DFT results

tetragonal Ta4V5 [I4/mmm], in the unit cell of Ta4Nb5; PBEsol; DOS within ~0.2 eV of E_F: 1.852 states/eV per atom; G_VRH: 27.81 GPa; aggregate Young's modulus Y (VRH): 76.67 GPa; elastic modulus C11: 154.2 GPa; elastic modulus C12: 81.82 GPa; elastic modulus C13: 80.68 GPa
orthorhombic ScBi2Sb [Cmc2_1]; HSE06; ΔH_f: -0.3 eV per atom
trigonal NbSSe [P3m1]; MGGAC; DOS within ~0.2 eV of E_F: 0.945 states/eV per atom
Ru4IrCo [P3m1], -2.4% uniaxial strain along [11-20]; PBEsol+DMFT; maximum long-time d-shell magnetic moment in the paramagnetic phase: 0.532 μB; max. d-shell μ_inst: 1.583 μB; mass enhancement factor: 1.454